When Cs2TeI3Cl3 (Fmm2) is calculated with PET-MAD-S 1.6 (machine-learned potential) (remark: doubtful: the cell and its end members may not have kept one structure), the alloy formation enthalpy from the Fm3̄m parent compounds Cs₂TeI₆ and Cs₂TeCl₆ is 23.91 meV/atom.